SrCa3Pt (Pm-3m), neutral Sr-on-Pt antisite defect, 40-atom simulation cell, with respect to the elemental phases; PET-MAD-S 1.6 (machine-learned potential); defect formation energy 4.64 eV
ZrTi3C2S2 (P3m1), neutral vacant Zr site, 32-atom simulation cell, with respect to the elemental phases; HSE06 (remark: doubtful: it includes the strain energy of another functional's geometry); defect formation energy 4.69 eV
Ta4FeP (P4/mcc), neutral Fe-on-Ta antisite defect, 24-atom simulation cell, with respect to the elemental phases; PBEsol; defect formation energy 0.96 eV
Cd6SSe5 (P31m), neutral vacant Se site (site 2 of 2), 36-atom simulation cell, with respect to the elemental phases; HSE06; defect formation energy 3.19 eV
Ni3Si4 (P-1), neutral vacant Ni site (10-fold site), 35-atom simulation cell, Ni-rich chemical potentials; PBEsol; defect formation energy 1.75 eV
Sr2Au2PAs (P-6m2), neutral vacant Au site (next to 3 P), 24-atom simulation cell, with respect to the elemental phases; MACE-MPA-0 (machine-learned potential); defect formation energy 0.58 eV
Cd2Hg3Zn2Te7 (Cm), neutral Zn vacancy (site 1 of 2), 42-atom cell, from the pure elements; vdW-DF3-opt1 (remark: doubtful: it includes the strain energy of another functional's geometry); defect formation energy 2.09 eV
CaH2O2 (P-3m1), neutral O vacancy, 45-atom cell, from the pure elements; r2SCAN; defect formation energy 4.24 eV